The reaction O-H* + AlMe3 → O-AlMe2* + CH4 (first ligand exchange) on Si(111), with one OH on each top Si atom (simulation box cross-sectional area: 1.15 nm2) was studied in r2SCAN+rVV10 (remark: its k-points omit Γ, so the gap may be too wide), where its pre-reaction HOMO level of the slab relative to E_vac equals -4.56 eV, its slab LUMO energy relative to vacuum before the reaction step equals -3.25 eV and its position of the slab's highest filled level on the vacuum scale following the reaction and release of any volatile product equals -4.94 eV.

The etch step (*N)2SiF2 + HF(g) + H2O(g) → (*N)SiF3 + *NH + H2O(g) (HF breaking the Si-N back bond, with H2O as the proton's relay; once the site has reacted with 1 HF; the site also has a dative bond to *NH2) on OH/NH-terminated β-Si3N4(0001) (6.0 OH/nm², 6.0 NH/nm²) (simulation box with 1.50 nm² in-plane area) was studied in r2SCAN+rVV10 (remark: one edge is a state of the slab's back; the surface is metastable, as it has a lower form), where its E_HOMO (slab, before reaction, vs. vacuum) equals -6.40 eV, its lowest unoccupied level of the slab relative to the vacuum level before reaction equals -1.77 eV, its highest occupied orbital energy ε_HOMO of the slab relative to E_vac (post-step, any volatile product removed) equals -6.21 eV and its slab LUMO energy vs. vacuum after reaction, with any gas-phase product removed equals -1.58 eV.